DFT results

When Mn₃Al₅ (I4/mmm, No. 139) is calculated with DFT (r2SCAN), the occupation n_3d per Mn atom is 5.9, the occupied Mn 3d band center relative to the Fermi level is -2.53 eV, the occupation n_3p per Al atom is 2.4 and the occupied Al 3p band center relative to the Fermi level is -4.21 eV.
When YZr₂Ga₉ (P4/mmm, No. 123) is calculated with DFT (r2SCAN), the occupation n_4p per Ga atom is 2.0 and the occupied Ga 4p band center relative to the Fermi level is -3.93 eV.
When EuAu₂In₄ (Pnma, No. 62) is calculated with DFT (r2SCAN), the occupation n_5d per Eu atom is 1.8, the occupied Eu 5d band center relative to the Fermi level is -3.09 eV, the occupation n_4f per Eu atom is 6.9, the occupied Eu 4f band center relative to the Fermi level is -0.42 eV, the occupation n_5d per Au atom is 9.5 and the occupied Au 5d band center relative to the Fermi level is -5.16 eV.
We ran DFT (r2SCAN) on K3CdZn2F9 (P-3m1) and found that its occupation n_3p per K atom is 6.0, its DOS-weighted average of E − E_VBM over occupied K 3p states is -11.08 eV, its occupation n_4d per Cd atom is 9.9, its DOS-weighted average of E − E_VBM over occupied Cd 4d states is -5.63 eV, its occupation n_3d per Zn atom is 10 and its DOS-weighted average of E − E_VBM over occupied Zn 3d states is -3.17 eV.
When AgSn₃Se₄ (Cmmm, No. 65) is calculated with r2SCAN+rVV10, the occupation n_4d per Ag atom is 9.8, the occupied Ag 4d band center relative to the Fermi level is -3.94 eV, the occupation n_5s per Sn atom is 1.8, the occupied Sn 5s band center relative to the Fermi level is -6.20 eV, the occupation n_5p per Sn atom is 1.8 and the occupation n_4p per Se atom is 4.5.
When BaCaPt2Ga4 (Amm2) is calculated with DFT (r2SCAN), the occupation n_5p per Ba atom is 5.9, the occupied Ba 5p band center relative to the Fermi level is -13.61 eV, the occupation n_5d per Pt atom is 9.0, the occupied Pt 5d band center relative to the Fermi level is -3.73 eV, the occupation n_4s per Ga atom is 1.3 and the occupied Ga 4s band center relative to the Fermi level is -6.33 eV.
We ran DFT (r2SCAN) on CaRuPd₂Ga₄ (R3̄m, No. 166) and found that its occupation n_4d per Ru atom is 7.6, its occupied Ru 4d band center relative to the Fermi level is -2.49 eV, its occupation n_4d per Pd atom is 9.3, its occupied Pd 4d band center relative to the Fermi level is -3.81 eV, its occupation n_4s per Ga atom is 1.2 and its occupied Ga 4s band center relative to the Fermi level is -6.81 eV.
When CsMgPuF₆ (Imma, No. 74) is calculated with r2SCAN+U, the occupation n_2p per F atom is 5.7 and the DOS-weighted average of E − E_VBM over occupied F 2p states is -4.80 eV.